Compound & Symmetry & Functional & Remark & Energy of mixing from CaPbTi2O6 and CaPbHf2O6 in the I-42m structure [meV/atom] \\
\hline
tetragonal CaPbHfTiO$_{6}$ & I$\bar{4}$ & LDA+U & doubtful: it includes the strain energy of another functional's geometry & 1.645 \\